DFT results

Mg3ZnO4 (Pm-3m), temperature: 300 by DFT (r2SCAN) => highest principal lattice thermal conductivity (LTC) at 300 K from an r2SCAN phonon BTE calculation 23.03 W/m·K, κ_L (avg., isotopically pure, 300 K, r2SCAN-BTE) 23.91 W/m·K, four-phonon contribution to the total scattering rate of heat-carrying phonons at 300 K (BTE, r2SCAN) 8.8 %, phonon mean free path at 50% cumulative lattice thermal conductivity at 300 K (BTE, r2SCAN) 148.5 nm, κ_lat along the a axis at 300 K from the phonon Boltzmann equation in r2SCAN 23.03 W/m·K, r2SCAN lattice thermal conductivity κ_L in the b direction at 300 K from the phonon Boltzmann equation 23.03 W/m·K
BaPrCuFeO5 (P4mm) by r²SCAN, with a core hole => average O 1s binding energy (core-hole method) 528.43 eV, largest O 1s core-level shift between any two sites 0.30 eV
SrY5P2S4 (P-3m1) by DFT (r2SCAN) => calculated density 4.41 g/cc, energy relative to competing phases 17 meV per atom, cohesive energy E_c 5.62 eV/atom, DOS at the Fermi level 0.28 per eV per atom
ZrTi (Amm2) by DFT (r2SCAN) => G-modulus 43 GPa, Young's modulus E 112 GPa
Sr3FeWMoO9 (P4mm), wavelength: 555, thickness: 200 by DFT (r2SCAN) => CIE a* 20, color coordinate b* 23, chroma C* 30, planar-surface α_s 63 %, visible light transmittance of a film 200 nm thick 4 %, energy width of the hyperbolic regime 0.38 eV
BC2As (I-42d) by DFT (r2SCAN) => V/N 9 Å^3/atom
ZnAl2Te4 (I-42m) by hybrid DFT (HSE06) => net magnetic moment μ 0.0 Bohr magnetons per atom
CuBe2BS4 (I-4) by r²SCAN, harmonic => lowest zone-centre optical mode frequency calculated with r2SCAN (negative if imaginary) 152 1/cm, highest Γ-point phonon frequency without LO-TO splitting (r2SCAN) 674 1/cm, lowest phonon frequency at cell-doubling wave vectors from r2SCAN (negative values denote imaginary modes) 105 1/cm, phonon ω_min (r2SCAN, negative if imaginary, else 0) 0 1/cm, upper limit of the r2SCAN phonon spectrum 703 1/cm, centre of gravity of the r²SCAN vibrational density of states 370 1/cm
NaTaMoO6 (P1) by a switching path (energies and Berry phases in r²SCAN+U) => intrinsic coercive electric field E_c 5.1 MV/cm
CdO (Fm-3m), (100) surface by DFT (r2SCAN) => IP 5.0 eV
Ca2LaN2 (R-3m) by phonons alone in r²SCAN, at 300 K => r2SCAN electron mean free path at 300 K, including any spin-orbit correction 31.3 nm, phonon-limited electrical resistivity at 300 K (r2SCAN, including any spin-orbit correction) 16.10 micro-ohm cm
Mg2AsN3 (Cmc21) by r²SCAN with independent particles and HSE06's gap, where absorption reaches 1 per μm (remark: by direct transitions alone, 0.19 eV above the indirect gap) => threshold energy hν for an absorption coefficient of 1 per micron 4.35 eV